Simulation summary

formula & method & remark & result \\
\hline
a single C adatom on V(110) & RPBE & the same calculation in r2SCAN+rVV10 missed its lab check on barriers; it may sink or react before it hops; the program warned about an electronic state; the slab's magnetism may be an artefact & minimum activation energy for surface diffusion by hopping 1.062 eV \\
a single V adatom on Cu(110) & r2SCAN+rVV10 & this method missed its lab check on barriers; the adatom is metastable, as it's lower once it enters or rearranges the surface & minimum activation energy for surface diffusion by hopping 0.160 eV; ΔE$_{hop}$, second easiest direction 1.335 eV; E$_{exch}$, barrier for swapping with a top-layer atom 0.240 eV \\
a single Pb adatom on Ru(0001), with a full layer of H in fcc hollows & RPBE & the same calculation in r2SCAN+rVV10 missed its lab check on barriers & minimum activation energy for surface diffusion by hopping 0.048 eV \\
isolated Co adatom on strained Al(111) (in-plane ε$_{xx}$ = ε$_{yy}$ = −1.5%) & r2SCAN+rVV10 & not checked against measurements; the adatom is metastable, as it's lower once it enters or rearranges the surface; functionals disagree on its spin & minimum activation energy for surface diffusion by hopping 0.128 eV \\
lone Y adatom on an octahedrally coordinated (1T) SnS$_{2}$ monolayer & r2SCAN+rVV10 & this method missed its lab check on barriers; the search for paths was incomplete; may depend on the cell and k-mesh & minimum activation energy for surface diffusion by hopping 1.026 eV \\
isolated Mn adatom on strained Rh(111) (in-plane ε$_{xx}$ = ε$_{yy}$ = −3%) & RPBE & not checked against measurements & minimum activation energy for surface diffusion by hopping 0.093 eV \\
one Zn atom adsorbed on bare NiSi(010) (Pnma, b < a and b < c) & RPBE & the same calculation in r2SCAN+rVV10 missed its lab check on barriers; probably depends on the cell's size; the thin slab distorts; the surface is metastable, as it has a lower form & minimum activation energy for surface diffusion by hopping 0.266 eV; ΔE$_{hop}$, second easiest direction 0.847 eV \\
a single Ge adatom on TiN(111), with a full layer of O in the places of the next N & RPBE & the same calculation in r2SCAN+rVV10 missed its lab check on barriers; an idealized termination & minimum activation energy for surface diffusion by hopping 0.237 eV \\
single Mn atom adsorbed on Ir(100) & DFT (PBEsol) & the same calculation in r2SCAN+rVV10 missed its lab check on barriers & minimum activation energy for surface diffusion by hopping 0.838 eV \\
single Bi atom adsorbed on Ti(0001) & DFT (PBEsol) & the same calculation in r2SCAN+rVV10 missed its lab check on barriers; the saddle is unconfirmed; the program warned about an electronic state & minimum activation energy for surface diffusion by hopping 0.038 eV \\
lone F adatom on an octahedrally coordinated (1T) PtSe$_{2}$ monolayer & HSE06//r2SCAN+rVV10 & the same calculation in r2SCAN+rVV10 missed its lab check on barriers; may depend on the cell and k-mesh & minimum activation energy for surface diffusion by hopping 0.612 eV \\
single Nb adatom on 1L h-BN & r2SCAN+rVV10 & this method missed its lab check on barriers; the search for paths was incomplete & minimum activation energy for surface diffusion by hopping 0.360 eV \\
single Sb adatom on clean GaAs(110) & HSE06//r2SCAN+rVV10 & the same calculation in r2SCAN+rVV10 missed its lab check on barriers & minimum activation energy for surface diffusion by hopping 0.392 eV; ΔE$_{hop}$, second easiest direction 1.163 eV \\
lone Ir adatom on an octahedrally coordinated (1T) HfS$_{2}$ monolayer & DFT (PBEsol) & the same calculation in r2SCAN+rVV10 missed its lab check on barriers & minimum activation energy for surface diffusion by hopping 0.613 eV \\
isolated Sn atom on Cl–Si(111) with one Cl bonded to every outermost Si atom & HSE06//r2SCAN+rVV10 & the same calculation in r2SCAN+rVV10 missed its lab check on barriers; the adatom is metastable, as it's lower once it enters or rearranges the surface; the program warned about an electronic state; may depend on the cell and k-mesh & minimum activation energy for surface diffusion by hopping 0.510 eV \\
single Pb atom adsorbed on Pd(100) & RPBE & the same calculation in r2SCAN+rVV10 missed its lab check on barriers; the slab's magnetism may be an artefact & minimum activation energy for surface diffusion by hopping 0.577 eV; E$_{exch}$, barrier for swapping with a top-layer atom 0.913 eV \\
isolated W adatom on Ta(110) with 25% Cr in the top layer & r2SCAN+rVV10 & not checked against measurements; the added element's arrangement is assumed & minimum activation energy for surface diffusion by hopping 1.693 eV; E$_{exch}$, barrier for swapping with a top-layer atom 1.097 eV \\
Co₁ on 3% biaxially strained (tensile) monolayer WS$_{2}$ & rev-vdW-DF2 & the same calculation in r2SCAN+rVV10 missed its lab check on barriers & minimum activation energy for surface diffusion by hopping 0.791 eV \\
single Ga atom adsorbed on Au(111) & r2SCAN+rVV10 & this method missed its lab check on barriers & minimum activation energy for surface diffusion by hopping 0.090 eV \\
single Mg atom adsorbed on Fe(100) & RPBE & the same calculation in r2SCAN+rVV10 missed its lab check on barriers & minimum activation energy for surface diffusion by hopping 0.234 eV; E$_{exch}$, barrier for swapping with a top-layer atom 0.629 eV \\
single Co atom adsorbed on Pt(100) & DFT (PBEsol) & the same calculation in r2SCAN+rVV10 missed its lab check on barriers & minimum activation energy for surface diffusion by hopping 1.169 eV; E$_{exch}$, barrier for swapping with a top-layer atom 0.622 eV \\
single Sn atom adsorbed on Os(0001) & DFT (PBEsol) & the same calculation in r2SCAN+rVV10 missed its lab check on barriers & minimum activation energy for surface diffusion by hopping 0.119 eV \\
single Ge atom adsorbed on Mg(0001) & RPBE & the same calculation in r2SCAN+rVV10 missed its lab check on barriers & minimum activation energy for surface diffusion by hopping 0.091 eV; E$_{exch}$, barrier for swapping with a top-layer atom 0.429 eV \\
single Ge atom adsorbed on Mo(100) & DFT (PBEsol) & the same calculation in r2SCAN+rVV10 missed its lab check on barriers & minimum activation energy for surface diffusion by hopping 1.756 eV; E$_{exch}$, barrier for swapping with a top-layer atom 1.850 eV \\
single Cl atom adsorbed on Ag(110) & RPBE & the same calculation in r2SCAN+rVV10 missed its lab check on barriers & minimum activation energy for surface diffusion by hopping 0.142 eV; ΔE$_{hop}$, second easiest direction 0.142 eV \\
lone Nb adatom on an octahedrally coordinated (1T) ZrS$_{2}$ monolayer & r2SCAN+rVV10 & this method missed its lab check on barriers; may depend on the cell and k-mesh & minimum activation energy for surface diffusion by hopping 1.347 eV \\
a single Zr adatom on bare TaC(100) & r2SCAN+rVV10 & this method missed its lab check on barriers & minimum activation energy for surface diffusion by hopping 0.190 eV \\
one Ta atom adsorbed on clean p(2×2)-reconstructed Ge(100) with asymmetric dimers & HSE06//r2SCAN+rVV10 & the same calculation in r2SCAN+rVV10 missed its lab check on barriers; it lies within the top layers, so is no ordinary adatom; the program warned about an electronic state; assumes that the spin changes freely along the path & minimum activation energy for surface diffusion by hopping 2.189 eV \\
single Pt adatom on clean InAs(110) & rev-vdW-DF2 & the same calculation in r2SCAN+rVV10 missed its lab check on barriers; the adatom is metastable, as it's lower once it enters or rearranges the surface; it may sink or react before it hops; probably depends on the cell's size & minimum activation energy for surface diffusion by hopping 0.392 eV \\
isolated ruthenium atom adsorbed on pristine monoclinic HfO$_{2}$(-111) & rev-vdW-DF2 & the same calculation in r2SCAN+rVV10 missed its lab check on barriers; the search for paths was incomplete; the adatom is metastable, as it's lower once it enters or rearranges the surface; it may sink or react before it hops; a saddle lies slightly off the traced path & minimum activation energy for surface diffusion by hopping 1.117 eV; ΔE$_{hop}$, second easiest direction 1.206 eV \\
single C atom adsorbed on W(211) & RPBE & the same calculation in r2SCAN+rVV10 missed its lab check on barriers & minimum activation energy for surface diffusion by hopping 0.670 eV; ΔE$_{hop}$, second easiest direction 0.930 eV \\
a single Si adatom on Nb(100) & DFT (PBEsol) & the same calculation in r2SCAN+rVV10 missed its lab check on barriers & minimum activation energy for surface diffusion by hopping 1.845 eV; E$_{exch}$, barrier for swapping with a top-layer atom 1.864 eV \\